Simulation summary

r2SCAN on HSE06 geometries gives the C-vacancy pair (C$_\text{N}$–Vac$_\text{N}$) in BN (boron nitride) (space group F-43m, cubic) (-1 charge state, S = 1/2, symmetry close to Cs) a net spin on all the B atoms of 0.86 electrons, a net spin on all the C atoms of 0.00 electrons and a net spin on all the N atoms of 0.14 electrons. r2SCAN on HSE06 geometries predicts that the B-Zn pair (B$_\text{Ga}$–Zn$_\text{Ga}$) in wurtzite gallium(III) nitride (space group P6$_{3}$mc, hexagonal) (0 charge state, S = 1/2, symmetry close to C1) has a net spin on all the B atoms of 0.00 electrons, a net spin on all the Ga atoms of -0.02 electrons, a net spin on all the N atoms of 1.02 electrons and a net spin on all the Zn atoms of 0.00 electrons. PBEsol on HSE06 geometries predicts that the B-F pair (B$_\text{Si}$–F$_\text{C}$) in 4H-carborundum (space group P6$_{3}$mc, hexagonal) (4H host, Si-sublattice h site and C-sublattice k site, +1 charge state, spin-1/2, near-C1 symmetry) (remark: this charge is never the stable one) has a net spin on all the B atoms of 0.06 electrons, a net spin on all the C atoms of 0.22 electrons, a net spin on all the F atoms of 0.10 electrons and a net spin on all the Si atoms of 0.62 electrons.